First-principles data

formula, space group, system, theory, remark, result
AgGaO4Zn2, "I-42m, No. 121", (1 0 1) face, DFT-r2SCAN, -, surface energy 0.91 J/m2
perovskite CrInO3, -, (1 2 1) face, "band alignment (HSE06, as a correction to r2SCAN+U+rVV10)", -, barrier for electrons from GaAs by HSE06 at the most stable face -0.15 eV; barrier for holes from GaAs by HSE06 at the most stable face 1.81 eV; limiting barrier from GaAs by HSE06 -0.15 eV
B3CoMn, "Cmcm, No. 63", -, DFT-r2SCAN, -, bulk modulus 247 GPa
Co3GaMn2, "Cmmm, No. 65", -, DFT-r2SCAN, -, largest atomic moment 3.03 μB; magnetisation 1.43 T; size of the spin polarisation at Fermi level 24 %; lead of parallel spins over the best other order 42 meV per magnetic atom
Co4Ir5, "Immm, No. 71", -, DFT-r2SCAN, -, formation energy 0.07 eV/atom
Ga3NbZr4, "I4/mcm, No. 140", (3 1 0) face, DFT-r2SCAN, -, work function 3.92 eV
cristobalite-like BO4P, -, -, DFT-HSE06, -, calculated least direct gap 9.76 eV
NdIr2, Fd-3m, (311) surface, DFT-r2SCAN, -, surface energy 1.94 J/m2
LaPd5P2, Immm, (110) surface, DFT-r2SCAN, -, surface energy 1.11 J/m2
Ag3BiSe3, "R3c, No. 161", -, DFT-r2SCAN, -, net magnetic moment 0.00 μB/atom
B2Ir2La3N3, "I4/mmm, No. 139", "neutral N vacancy, N-rich chemical potentials", DFT-PBEsol, -, formation energy 2.49 eV
C3Sc4, "I-43d, No. 220", (2 1 1) face, r2SCAN+rVV10, may be polar, surface energy 2.17 J/m2
O32Sr23YZr4, "Cmmm, No. 65", -, DFT-r2SCAN, -, formation energy -3.15 eV/atom
BeHg4Se5, "I-4, No. 82", -, DFT-r2SCAN, -, calculated band gap 0.11 eV
BGaNb4, "Cmcm, No. 63", -, DFT-r2SCAN, -, volume 15.2 Å³/atom
Al24NbO48Y7, "P1, No. 1", -, DFT-r2SCAN, -, density 4.17 g/cm³; energy above competing phases 63 meV/atom; cohesive energy 6.60 eV/atom
Nd3AlC, Pm-3m, -, DFT-r2SCAN, 4f moments left out, net magnetic moment 0.00 μB/atom
Ba4H6O, "P4_2/nmc, No. 137", (1 0 0) face, DFT-r2SCAN, -, surface energy 0.42 J/m2
D022 NbAl3, I4/mmm, -, DFT-r2SCAN, -, bulk modulus 136 GPa
AlGaN2, "P3m1, No. 156", (10-10) face, "HSE06, as a correction to r2SCAN", -, electron affinity by HSE06 2.26 eV; ionisation energy by HSE06 at the most stable face 6.50 eV
Ca7N6Sn, "Ibam, No. 72", -, DFT-HSE06, -, volume 16.9 Å³/atom
Bi2O7TaY, "Imma, No. 74", -, G0W0 with spin-orbit coupling, -, calculated band gap 2.97 eV
IrO4Ti, "Cmmm, No. 65", C interstitial, DFT-r2SCAN, -, binding energy of one added C atom -2.15 eV; volume that one added C atom takes up 11.4 Å³; change of the cell's net moment with one C atom added 2.75 μB
CInMn3, "Pm-3m, No. 221", (1 1 1) face, DFT-r2SCAN, -, surface energy 1.64 J/m2
tetragonal Ba2O6TaY, -, (1 2 1) face, DFT-r2SCAN, -, surface energy 1.37 J/m2
MgS5Zn4, "P3m1, No. 156", neutral Zn vacancy, r2SCAN+rVV10, -, change of the net moment by a vacancy 1.54 μB
C2Sc4Se, "Cmcm, No. 63", -, DFT-r2SCAN, -, net magnetic moment 0.00 μB/atom
Sr2SmBiO6, P21/c, -, DFT-HSE06, -, formation energy -2.42 eV/atom
Ba24GeMn7O40, "I-4m2, No. 119", -, r2SCAN+U, -, net magnetic moment 0.04 μB/atom
C2MoW, "Pmm2, No. 25", neutral C vacancy, DFT-r2SCAN, -, change of the net moment by a vacancy 0.00 μB
GaSmTe2, "P2_1/m, No. 11", -, HSE06+D3, 4f levels left out, calculated least direct gap 1.23 eV; calculated band gap with spin-orbit coupling 1.08 eV
AlCTi2 MAX phase, -, (0001) face, RPBE, -, adsorption energy of H by RPBE -1.27 eV